Simulation summary

compound, space group, system, functional, median free path (heat carriers) [nm], median speed (heat carriers) [km/s], median lifetime (heat carriers) [ps]
tetragonal Ba₂YFe₃O₈, P4/mmm, temperature: 600 K, r2SCAN+U, 6.2, 3.0, 2.3
monoclinic Mo₃Al₈, C2/m, temperature: 600 K, r²SCAN, 17, 4.2, 3.8
monoclinic Ni₂P₅O₁₅, P2/c, temperature: 600 K, r2SCAN+U, 3.7, 2.5, 1.6
monoclinic Y₄OsBr₄, C2/c, temperature: 600 K, r2SCAN+rVV10, 12, 1.9, 5.8